Compound & Symmetry & Method & Formation energy per atom [eV per atom] \\
\hline
Al₃Pd₂U & P6/mmm, No. 191 & r²SCAN & -0.7 \\
Na₂O₅SiV & P4/nmm, No. 129 & r²SCAN & -2.6 \\
TlNbCl3 & P-6 & r2SCAN+U & -1.2 \\
CrF₁₂KMnNi₂ & Pmm2, No. 25 & r2SCAN+U & -2.6 \\
Co2CrCl7 & Cmcm & PBE & -0.8 \\
BrCNO & Cm, No. 8 & r2SCAN+rVV10 & 0.0 \\
LiMn₅O₆ & C222, No. 21 & r2SCAN+U & -1.9 \\
chalcopyrite CuBSe2 & I-42d & r²SCAN & -0.2 \\
PdTl2Pb & Cmce & r²SCAN & -0.1 \\
O₄VYb₂ & Pbca, No. 61 & r2SCAN+U & -3.2 \\
orthorhombic perovskite LTON & Imma, No. 74 & r²SCAN & -3.0 \\
copper manganite & Imma, No. 74 & r2SCAN+U & -1.6 \\